Simulation summary

1. ordered Rb0.5K0.5Br (R-3m): BEEF-vdW volume per atom 41.6 Å^3/atom
2. SbSO (I4/mmm): DFT (LDA) (remark: without LO-TO splitting) ω_max(Γ) 508 cm^-1
3. Ru2VTa (P4/mmm), in the ZrVRu2 lattice: DFT (LDA) net spin moment 0.31 μB per atom
4. Rb2SCl6 (Fm-3m), in the Rb2SeCl6 lattice: DFT (LDA) (remark: without LO-TO splitting) ω_max(Γ) 356 cm^-1
5. MoOBr2I2 (C2/m), (001) in-plane biaxial strain of -0.75%: rVV10 electronic DOS in a window of about ±0.2 eV centered on the Fermi energy 0.367 states/eV per atom, strain energy 1.424 meV/atom, half-trace of the in-plane stress tensor (compression negative) -1.050 GPa
6. Rh2BaP2 (I4/mmm): DFT-PBEsol lowest ω_opt(Γ) (< 0 if imaginary) 83.63 cm^-1
7. Ta2Mn2IrRh3 (Fmmm): PBEsol+DMFT largest paramagnetic-state d-shell local moment at long times 2.518 μ_B, maximum instantaneous local moment of a d shell 2.985 μ_B
8. Y2AsTe (R3m), on the lattice of Sc2AsTe: DFT-r2SCAN electronic DOS in a window of about ±0.2 eV centered on the Fermi energy 0.451 states/eV per atom, ⟨vF⟩ 4.304 10⁵ m/s, direction-averaged Drude plasma frequency 3.336 eV, unscreened plasma energy in the basal plane 3.946 eV, Drude plasma energy ħω_p along the c axis 1.495 eV, directionally averaged resistivity–mean free path product 21.41 10⁻¹⁶ Ω m²
9. BiRhI6 (C2), -2.25% uniaxial strain along [100]: r2SCAN+D3(BJ) (remark: without LO-TO splitting) ω_max(Γ) 200 cm^-1
10. BaAuNaSe2 (P2/c): DFT-r2SCAN hole conductivity effective mass (directional harmonic mean) 0.723 m₀
11. La2PtCuP2 (P-6m2): SevenNet-l3i5 (machine-learned potential) E_form -1.23 eV per atom
12. TiRu3C (Pm-3m), on the lattice of ZrRu3C: LAK electronic DOS in a window of about ±0.2 eV centered on the Fermi energy 0.300 states/eV per atom